DFT results

NaAsTe2 (space group R-3m, no. 166) by vdW-DF-cx → lowest optical phonon at the zone centre (negative if imaginary) 91.95 cm⁻¹
Sc3AlN4 (space group C2/m, no. 12), +0.75% biaxial strain in the (001) plane by r²SCAN → theoretical smallest direct gap 1.677 eV
FeAl3 (space group P42/mnm, no. 136), on the lattice of FeIn3 by HSE06 → theoretical smallest direct gap 1.095 eV
Ta2Pt (space group I4/mmm, no. 139) by PBEsol → lowest optical phonon at the zone centre (negative if imaginary) 101.7 cm⁻¹
Mg6ZrO8 (space group Fm-3m, no. 225) by r²SCAN+D3(BJ) → static permittivity 11.7
Be2ZnSe2Te (space group I-4m2) by LMBJ → theoretical smallest direct gap 3.146 eV
LiNaO (space group P4/nmm, no. 129) by PBEsol → volume 12.3 Å³ per atom
ScRhCuAu (space group Pmmm, no. 47) by r²SCAN+SOC → density of states within about 0.2 eV of the Fermi level 0.136 states/eV per atom
AuGaTe2 (space group I-42d, no. 122) by PBEsol → volume 29.5 Å³ per atom
Ti3ZnCu2Ga6 (space group C2/m, no. 12) by PET-OMat-S (machine-learned potential) → transverse speed of sound in a polycrystal 2.949 km/s, elastic Debye temperature 396.9 K
MgBe2ZnSe4 (space group P-42m, no. 111) by PBEsol → energy of formation -0.82 eV per atom
K3AuSeS (space group R3c, no. 161) by PBEsol → bulk modulus 20 GPa
Rb4GaBr5 (space group I4) by HSE06 → theoretical smallest direct gap 4.540 eV
Fr2SeS2 (space group Cmc21) by PBEsol (remark: doubtful) → static permittivity 8.8
V5FeRu2 (space group Cmmm, no. 65) by r²SCAN → density 8.323 g/cm³, mean distance to the nearest neighbour 2.537 Å, lattice constant a 5.894 Å, lattice constant b 8.323 Å, lattice constant c 4.170 Å, mean distance from Ru to its 8 nearest neighbours 2.552 Å
Cd4SSe3 (space group Pm), +0.8% biaxial strain in the (001) plane by HSE06 → longest distance from S to its first shell of neighbours 2.588 Å, strain normal to the (001) plane -0.840 %